Computed values

## HfTi4In3 (space group P4/mmm)
r2SCAN results
density of states at the Fermi energy: 0.64 per eV per atom

## La8P4Se3 (space group C2/m)
r2SCAN+rVV10 results
nearest-neighbour La–P distance: 2.94 Å
nearest-neighbour La–Se distance: 3.01 Å